First-principles data

According to WC, monoclinic Li2ZnSiSe2Te2 in C2 has a volume of 24.9 Å³/atom.

According to DFT-HSE06, rhombohedral Ga3Al2P4Sb in R3m has a volume of 22.0 Å³/atom.

At the DFT-PBEsol level, tetragonal La2Ru4Al3InB2 in I4mm shows a volume of 16.9 Å³/atom.

At the DFT-HSE06 level, monoclinic Mg3MoN4 in C2/m shows a volume of 12.2 Å³/atom.

According to r²SCAN+D3(BJ), orthorhombic CaYIr2Ga in Imm2 has a volume of 19.8 Å³/atom.

According to PET-OMat-S (machine-learned potential), rhombohedral Al2AsSb in R-3m has a volume of 21.2 Å³/atom.

According to DFT-r2SCAN, monoclinic SrSeV2O8 in C2/m has a volume of 14.6 Å³/atom.

At the DFT-r2SCAN level, monoclinic HgAl2Se2 in C2/m shows a volume of 28.1 Å³/atom.

At the SevenNet-l3i5+D3(BJ) (machine-learned potential) level, triclinic In3Ga2AsNSb3 in P1 shows a volume of 26.2 Å³/atom.

At the DFT-r2SCAN level, SrCuBi in R3m shows a volume of 28.5 Å³/atom.

According to r²SCAN+D3(BJ)-ATM, Au4InSn2Sb in Pmm2 has a volume of 21.7 Å³/atom.

At the DFT-PBEsol level, monoclinic MnFe3PtNi3 in Cm (remark: not the ground state) shows a volume of 11.5 Å³/atom.